dehydroxylated α-quartz SiO2(0001) with a siloxane-bridge termination, band of the antisymmetric deformation of CH3 bonded to N (4 modes per cell) at the reacting site after the step SiMe3(NMe2) → SiMe3* + NMe2*, in-plane cell area of 1.4 nm² by r2SCAN+rVV10 (remark: such values missed their lab check in r2SCAN+rVV10; the product may have lower forms) → min. harmonic freq. in the band 1480 cm^-1, maximum harmonic wavenumber among the band's modes 1519 cm^-1, harmonic wavenumber for polarization perpendicular to the surface 1506 cm^-1, harmonic wavenumber ν̃ probed by an in-plane electric field 1494 cm^-1